DFT results

1. Mg₂CdTi (space group P4/mmm): vdW-DF atomic volume 20.6 Å3/atom